Calculated properties

Q: What does WC give for a sheet of ZrS2 (+1.5% uniaxial strain along a shortest lattice vector, other dimensions held)?
A: The E(ε) − E(0) is 1.703 meV/atom and the in-plane uniaxial stress (+ tensile, − compressive) is 1.136 N/m.